DFT results

When MeSO3H adsorbed on hydroxylated monoclinic HfO2(-111), with 2.3 terminal OH and 2.3 bridging OH per nm² (coverage 0.76 per nm², reacted: split into CH3SO3 (on Hf) and H (on O), 1 O-H bond opened) is calculated with rev-vdW-DF2//r²SCAN+rVV10 (remark: not checked against measurements; other products may be lower), the energy of reactive adsorption from the gas phase, negative for exothermic adsorption is -2.26 eV. When iPrOH adsorbed on bare MgO(100) (coverage 0.71 per nm², intact) is calculated with r²SCAN+rVV10, the net charge of the adsorbed species by Bader partitioning is -0.08 e and the vacuum energy level shift on adsorption is -0.13 eV.